Computed values

formula	space group	case	theory	remark	result
clean Mo(110)	-	inhibitor layer of 2,2,6,6-tetramethyl-3,5-heptanedione (enol) (bound by Hthd → C11H19O2* + ½ H2), 1.54 nm² cell, 0.7 molecules per nm²	r2SCAN+rVV10	-	A_vdW/A_surface, with A_vdW the area covered by the molecules' van der Waals spheres 0.36; maximum gap diameter, d_max 6.6 Å; average adsorbate height above the surface (to the top atom of each molecule) 5.2 Å
Al(EtCp) adsorbed on Al-terminated RuAl(100)	-	-	detailed balance with unit sticking on rev-vdW-DF2	this method missed its lab check on binding energies	base-10 logarithm of the desorption rate constant in s⁻¹ at 200 °C 8.0; base-10 logarithm of the desorption rate constant in s⁻¹ at 300 °C 9.7; base-10 logarithm of the desorption rate constant in s⁻¹ at 400 °C 10.8
InP	F4̄3m	(111) CTB, a rotation twin, under 2% compressive biaxial strain in the plane, repeated every 34 Å	TASK on r2SCAN geometries	not checked against measurements; a shift away from the gap comes only from the repetition	theoretical decrease in band gap -0.004 eV; valence band maximum relative to that of the perfect crystal 0.004 eV; conduction band offset relative to the perfect crystal (positive upward) 0.008 eV
α-cristobalite SiO₂(101) with 2.4 -OSi(CH3)3 nm⁻² and 2.4 OH nm⁻²	-	etch step (*O)Si(CH3)3 + HF(g) + HF(g) → *OH + HF(g) + SiF(CH3)3(g) (HF breaking the last Si-O back bond, with a second HF as the proton's relay), 1.63 nm² cell	r2SCAN+rVV10	this method missed its lab check on barriers; a higher saddle may lie on the way	energy barrier from the adsorbed state 1.47 eV; apparent activation barrier relative to the separated reactants 0.08 eV; transition-state energy relative to the adsorbed products 1.38 eV
SiCl₂(a) → SiCl(a) + Cl(a) on NiSi(111)-Ni/Si	-	-	r2SCAN+rVV10//rev-vdW-DF2	not checked against measurements	reaction energy E_rxn, non-interacting separate adsorbates -1.06 eV
Nb	Im3̄m	suspended 0.63 nm diameter [110]-oriented nanowire, 8 atoms per repeat	PBEsol on rescaled r2SCAN geometries	-	DOS at EF 0.770 states/(eV atom)
wurtzite CoO(0001) with 5.7 bridging OH per nm² (a model of native cobalt oxide)	-	reaction [C2H3O2]* + Hf(NMe2)4 → NMe2* + [C2H3O2]Hf(NMe2)3* (Hf(NMe2)4 = tetrakis(dimethylamido)hafnium) at a full inhibitor layer of acetic acid (bound by AcOH + OH* → C2H3O2* + H2O; 5.7 per nm²), less one molecule per cell,, 1.40 nm² cell	optB88-vdW//r2SCAN+rVV10	not checked against measurements; other bonds change too; the top may be a constrained point on the way into the layer; this method nearly closes the oxide's gap	ΔETS (vs. separated reactants) 1.40 eV
SiI₃N(CH₃)₂* on Si-terminated Mo₅Si₃(110)	-	-	detailed balance with unit sticking on r2SCAN+rVV10//rev-vdW-DF2	the same calculation in rev-vdW-DF2 missed its lab check on binding energies	base-10 logarithm of the desorption rate constant in s⁻¹ at 200 °C 7.8; base-10 logarithm of the desorption rate constant in s⁻¹ at 300 °C 9.5; base-10 logarithm of the desorption rate constant in s⁻¹ at 400 °C 10.7
the aqueous cleavage of the Si-O bond of Si(OH)2-O in the ring Si(OH)2O(Si(OH)2O) (a cluster model of strained SiO2) by HF	-	3 further explicit waters, etchant at 1 mol/L, associative path	ωB97M-V/C-PCM//B3LYP-D4	this method missed its lab check	ΔGRC relative to isolated reactants (T = 25 °C) 10.6 kJ/mol; Gibbs energy of activation for TS1 measured from the separated reactants (Si-F formation and H transfer, 25 °C) 30.8 kJ/mol; Gibbs free energy change for forming the intermediate adduct from the separated reactants at 25 °C -15.0 kJ/mol; Gibbs free energy of the product complex relative to the separated reactants at 25 °C -98.0 kJ/mol
a-InGaZnO (In:Ga:Zn = 2:1:2)	-	In atom (with a share of the trapped electrons; neighbours O at 2.14, 2.28 and 2.50 Å; nearest metal Zn at 2.94 Å; 2.51 Å from the defect) at an O vacancy holding one H (charge -1; as H on metal; the missing O was bonded to 1 In, 1 Ga and 1 Zn; nearest metals Ga at 1.8 Å, Zn at 2.0 Å, In at 2.5 Å, Zn at 3.0 Å and Zn at 3.3 Å)	LAK on r2SCAN geometries	such values missed their lab check, which had only other elements; a learned potential made the glass; it may ionize in a larger cell; metals trap two of the electrons, and in HSE06 such forms are almost never as stable as charge +1; includes a lasting rearrangement of the glass	QCC C_Q for In-115 -294 MHz; quadrupolar asymmetry parameter ηQ 0.83
BN	F-43m	S on N's site, in its lowest form at each charge	HSE06	not checked against measurements	relaxation volume (charge state +1, electron reservoir at the VBM) 9.2 Å^3; defect relaxation volume in charge state +1 at EF = E_CBM 9.7 Å^3; linear strain dependence of the formation energy under in-plane biaxial tension on (001), defect charge +1, Fermi level pinned at the valence band edge -360 meV/%; first derivative of the defect formation energy with respect to tensile strain, [110] uniaxial stress, q = +1, Fermi level pinned at the top of the valence band -182 meV/%
Y,Sc-codoped m-HfO₂ (P21/c), 6.25% Y and 6.25% Sc per cation site, compensating V_O on 3.12% of O sites	-	stress-free, one quasi-random Hf28Y2Sc2O62 cell	r2SCAN	not checked against measurements	tr(ε∞)/3 4.44
scission of CH₂CHCH₂NC* into CH₂CHCHNC* and H* on the (100) face of the δ phase of Ni₂Si terminated by Ni (axes b < a < c)	-	-	RPBE//rev-vdW-DF2	-	activation energy from the adsorbed reactant 1.04 eV
the gas-phase dissociative ionization e⁻ + Mo(CO)2(NO) → Mo(CO)2⁺ + NO + 2 e⁻	-	-	PBE0-D3(BJ)//ωB97X-D3(BJ)	not checked against measurements	thermochemical threshold Eth(0 K) 9.90 eV
α-Al₂O₃	R3̄c	vacancy-hydrogen pair (Va_Al–Hᵢ), in its lowest form at each charge	HSE06	the supercell may bias an open shell's anisotropy; not checked against measurements	CTL (-1/-2) referenced to the valence band edge, cell volume changed hydrostatically by -1.5% 1.774 eV; CTL (-1/-2) referenced to the valence band edge, cell volume changed hydrostatically by +1.5% 1.743 eV; (-1/-2) charge transition level above the VBM at -2% biaxial strain in the (001) plane 1.748 eV; (-1/-2) charge transition level above the VBM at +2% biaxial strain in the (001) plane 1.568 eV; CTL (-1/-2) from the valence band edge at -1% strain, [100] uniaxial loading, most favourable orientation 1.742 eV; CTL (-1/-2) from the valence band edge at +1% strain, [100] uniaxial loading, most favourable orientation 1.714 eV
polar orthorhombic (Pca21) ZrO2 with Al on 6.25% of the cation sites and compensating vacancies on 1.56% of the O sites	-	(111) film at +1% biaxial strain, one quasi-random Zr30Al2O63 cell, lowest unconstrained path found for polarization reversal in 32 formula units	r2SCAN+rVV10	-	transition-state cell volume normalised by the number of cation sites 34.07 Å^3; theoretical E_gap (at the transition state) 4.02 eV
antipolar Pbca-Hf₀.₅Zr₀.₅O₂ with 6.25% of the host cations replaced by lanthanum and 1.56% of the oxygen sites left vacant to compensate	-	clamped to the polar phase's (111) plane at -1% biaxial strain, in its own lowest orientation, one quasi-random Hf15Zr15La2O63 cell	PBEsol	not checked against measurements	ΔE relative to the polar Pca2_1 film -6.2 meV per formula unit
monoclinic HfO2	P21/c	vacancy of Hf, net spin 1 μB at charge -3 and 0 μB at charge -4	HISS	one charge is never the lowest (negative U); the host also self-traps holes; from an extrapolated curve; such barriers missed their lab check, and real ones can be far lower	classical activation energy for hole capture at charge -4, from the CC diagram 0.18 eV
gaseous ReF5	-	-	PBE0-D3(BJ)	-	shortest Re-F bond in the coordination sphere of the central atom 1.805 Å; longest Re–F coordination distance at the Re center 1.891 Å; intrinsic atomic orbital charge on the central Re 2.25 e; net atomic charge of the central rhenium atom by Bader partitioning 2.90 e
bulk MgCl₂ crystal	R-3m	etch reaction MgCl2(s) + HCOOH(g) → MgCl(HCOO)(g) + HCl(g)	ωB97M-V//r2SCAN+rVV10	only r2SCAN+rVV10 has a lab check's verdict	overall ΔE per removed atom 2.49 eV
gaseous SiCl(SH)⁻	-	doublet, anion of: chloro(sulfanyl)silicon	ωB97X-D3(BJ)	-	mode 1 harmonic frequency (6 modes sorted low to high) 135 1/cm; mode 2 harmonic frequency (6 modes sorted low to high) 205 1/cm; mode 3 harmonic frequency (6 modes sorted low to high) 371 1/cm; mode 4 harmonic frequency (6 modes sorted low to high) 408 1/cm; mode 5 harmonic frequency (6 modes sorted low to high) 627 1/cm; mode 6 harmonic frequency (6 modes sorted low to high) 2698 1/cm
ordered In₀.₁₂₅Al₀.₈₇₅N	Cm	silicon substituting for nitrogen (Si_N), an ordered alloy, on the 2a site with 4 Al neighbours at a mean 1.94 Å	HSE06	-	nearest-neighbour distance dNN of Si (neighbour: Al), charge -1 2.26 Å; Si off-site displacement, q = -1 0.08 Å
adlayer of TiCp on Si-terminated TiSi(210) (axes b < c < a)	-	1.95 nm² cell	optB88-vdW//rev-vdW-DF2	not checked against measurements; the program warned about an electronic state	E_f per adsorbate at 4.1 nm⁻² (average, referenced to Ti(s), CH₄(g) and H₂(g)) 4.24 eV
amorphous InGaZnO4	-	O atom (neighbours Ga at 1.92 Å (which has 4 O), Zn at 1.98 Å (5 O), In at 2.23 Å (5 O), In at 2.35 Å (5 O); 2.49 Å from the defect) at interstitial H (charge -1; as H on metal; nearest metals In at 1.9 Å, Ga at 2.0 Å, Zn at 2.6 Å, Ga at 3.1 Å and Zn at 3.4 Å)	r2SCAN	such values missed their lab check; a learned potential made the glass; usually not the lowest form at this charge	¹⁷O quadrupole coupling C_Q (eQV_zz/h) 3.68 MHz; quadrupolar asymmetry parameter ηQ 0.80